Task: estimate the rev-vdW-DF2 result for a pseudomorphic Ru overlayer on Ti(0001) (remark: the same calculation in r2SCAN+rVV10 missed its lab check on wetting; the slab's magnetism may be an artefact).
Answer: layer-resolved formation energy per atom, ML 3, relative to unstrained bulk metal 0.16 eV

Q: What does RPBE give for a pseudomorphic Rh overlayer on Ni(100) (remark: the same calculation in r2SCAN+rVV10 missed its lab check on wetting)?
A: The layer-resolved formation energy per atom, ML 3, relative to unstrained bulk metal is 0.25 eV.

Task: estimate the r²SCAN+rVV10 result for a pseudomorphic Rh overlayer on Fe(100) (remark: this method missed its lab check on wetting; the program warned about an electronic state).
Answer: layer-resolved formation energy per atom, ML 3, relative to unstrained bulk metal 0.06 eV

Task: estimate the RPBE result for a coherent epitaxial Ta layer on clean TiC(100) (remark: the same calculation in r2SCAN+rVV10 missed its lab check on wetting; a layer relaxed to another structure in this method).
Answer: layer-resolved formation energy per atom, ML 3, relative to unstrained bulk metal 0.12 eV

Q: What does RPBE give for a pseudomorphic V overlayer on Au(110) (remark: the same calculation in r2SCAN+rVV10 missed its lab check on wetting)?
A: The layer-resolved formation energy per atom, ML 3, relative to unstrained bulk metal is -0.39 eV.

Q: What does rev-vdW-DF2 give for Ru grown pseudomorphically on the clean (100) surface of cubic TaN (remark: the same calculation in r2SCAN+rVV10 missed its lab check on wetting; a layer relaxed to another structure in this method; includes a change of the substrate itself; a form with a torn or sheared substrate is lower; a soft, vacancy-free slab, unlike the real crystal; the slab's layers can slide, which moves energies by 0.2 eV)?
A: The layer-resolved formation energy per atom, ML 3, relative to unstrained bulk metal is 0.23 eV.

Task: estimate the RPBE result for a pseudomorphic Ti overlayer on Mo(110) (remark: the same calculation in r2SCAN+rVV10 missed its lab check on wetting; a layer relaxed to another structure in this method).
Answer: layer-resolved formation energy per atom, ML 3, relative to unstrained bulk metal 0.10 eV

Q: What does rev-vdW-DF2 give for pseudomorphic Zn on Al(110) (remark: the same calculation in r2SCAN+rVV10 missed its lab check on wetting; two layers have merged into one denser, buckled layer)?
A: The layer-resolved formation energy per atom, ML 3, relative to unstrained bulk metal is -0.04 eV.

Q: What does PBEsol give for a pseudomorphic Co overlayer on Ir(110) (remark: the same calculation in r2SCAN+rVV10 missed its lab check on wetting; two layers have merged into one denser, buckled layer)?
A: The layer-resolved formation energy per atom, ML 3, relative to unstrained bulk metal is -0.14 eV.

Q: What does r²SCAN+rVV10 give for a pseudomorphic Ti overlayer on Pd(110) (remark: this method missed its lab check on wetting; the program warned about an electronic state; the slab's magnetism may be an artefact; a stack has a lower form in a 2×2 cell)?
A: The layer-resolved formation energy per atom, ML 3, relative to unstrained bulk metal is -0.14 eV.

Q: What does RPBE give for V grown pseudomorphically on the clean (100) surface of cubic TaN (remark: the same calculation in r2SCAN+rVV10 missed its lab check on wetting; includes a change of the substrate itself; a soft, vacancy-free slab, unlike the real crystal; the slab's layers can slide, which moves energies by 0.2 eV)?
A: The layer-resolved formation energy per atom, ML 3, relative to unstrained bulk metal is -0.16 eV.

Q: What does rev-vdW-DF2 give for pseudomorphic Nb on bare cubic TaN(100) (remark: the same calculation in r2SCAN+rVV10 missed its lab check on wetting; a layer relaxed to another structure in this method; a soft, vacancy-free slab, unlike the real crystal; the slab's layers can slide, which moves energies by 0.2 eV)?
A: The layer-resolved formation energy per atom, ML 3, relative to unstrained bulk metal is -0.03 eV.

Task: estimate the rev-vdW-DF2 result for Cu grown pseudomorphically on the clean (100) surface of cubic TaN (remark: the same calculation in r2SCAN+rVV10 missed its lab check on wetting; a form with a torn or sheared substrate is lower; includes a change of the substrate itself; a soft, vacancy-free slab, unlike the real crystal; the slab's layers can slide, which moves energies by 0.2 eV).
Answer: layer-resolved formation energy per atom, ML 3, relative to unstrained bulk metal 0.09 eV

Task: estimate the r²SCAN+rVV10 result for a pseudomorphic W overlayer on Mo(100) (remark: this method missed its lab check on wetting; the slab's magnetism may be an artefact).
Answer: layer-resolved formation energy per atom, ML 3, relative to unstrained bulk metal -0.01 eV

Task: estimate the PBEsol result for pseudomorphic Os on Cu(110) (remark: the same calculation in r2SCAN+rVV10 missed its lab check on wetting).
Answer: layer-resolved formation energy per atom, ML 3, relative to unstrained bulk metal 0.93 eV

Task: estimate the PBEsol result for pseudomorphic Ag on bare cubic TaN(100) (remark: the same calculation in r2SCAN+rVV10 missed its lab check on wetting; a soft, vacancy-free slab, unlike the real crystal; the slab's layers can slide, which moves energies by 0.2 eV).
Answer: layer-resolved formation energy per atom, ML 3, relative to unstrained bulk metal -0.01 eV

Task: estimate the r²SCAN+rVV10 result for Co grown pseudomorphically on the clean (100) surface of cubic TaN (remark: this method missed its lab check on wetting; includes a change of the substrate itself; a soft, vacancy-free slab, unlike the real crystal; the slab's layers can slide, which moves energies by 0.2 eV; the reference is hcp Co, though this method puts fcc lower).
Answer: layer-resolved formation energy per atom, ML 3, relative to unstrained bulk metal 0.17 eV

Task: estimate the rev-vdW-DF2 result for a pseudomorphic Ru overlayer on Au(110) (remark: the same calculation in r2SCAN+rVV10 missed its lab check on wetting; two layers have merged into one denser, buckled layer).
Answer: layer-resolved formation energy per atom, ML 3, relative to unstrained bulk metal 0.19 eV

Q: What does rev-vdW-DF2 give for a pseudomorphic Mo overlayer on Rh(100) (remark: the same calculation in r2SCAN+rVV10 missed its lab check on wetting; a layer relaxed to another structure in this method)?
A: The layer-resolved formation energy per atom, ML 3, relative to unstrained bulk metal is 0.42 eV.

Task: estimate the RPBE result for a pseudomorphic V overlayer on Cu(110) (remark: the same calculation in r2SCAN+rVV10 missed its lab check on wetting; a layer relaxed to another structure in this method).
Answer: layer-resolved formation energy per atom, ML 3, relative to unstrained bulk metal 0.14 eV

Q: What does RPBE give for pseudomorphic Ti on Zr(0001) (remark: the same calculation in r2SCAN+rVV10 missed its lab check on wetting; the slab's magnetism may be an artefact; a layer relaxed to another structure in this method)?
A: The layer-resolved formation energy per atom, ML 3, relative to unstrained bulk metal is 0.18 eV.

Task: estimate the PBEsol result for a pseudomorphic Os overlayer on Ti(0001) (remark: the same calculation in r2SCAN+rVV10 missed its lab check on wetting; the slab's magnetism may be an artefact).
Answer: layer-resolved formation energy per atom, ML 3, relative to unstrained bulk metal 0.13 eV